[r²SCAN+rVV10] hydroxylated α-cristobalite SiO2(101) with 4.9 single silanols per nm², reaction O-Co(C5H5)* + H2O2 → O-Co(OOH)* + CpH (co-reactant's ligand exchange; following O-H* + CoCp2 → O-Co(C5H5)* + CpH; the grafted Co is bonded to one O and one OH of the surface), lateral cell area of 1.63 nm² (remark: not checked against measurements; the reference surface isn't in its lowest form; the reference surface relaxed to a lower form; the surface rearranged as it relaxed): reactant adsorption energy (negative if bound) = -1.00 eV, energy of reaction between isolated reactants and isolated products = 0.34 eV, E_rxn with the gaseous product still adsorbed, relative to the separated reactants = -0.74 eV, desorption energy of the gas-phase product = 1.08 eV
[HSE06-D3(BJ)//r²SCAN+rVV10] hydrogen-terminated germanium (111) with one Ge-H bond per top-layer atom, etch step (*Ge)SiH2(OH) + H2O(g) → *GeH + SiH2(OH)2(g) (H2O breaking the last Si-Ge back bond), 1.25 nm² slab model (remark: not checked against measurements): E_ads of the reactant (negative if bound) = -0.37 eV, E(separated products) − E(separated reactants) = -0.44 eV, energy of reaction from infinitely separated reactants to surface-bound products prior to desorption = -0.74 eV, desorption energy E_des of the volatile product = 0.30 eV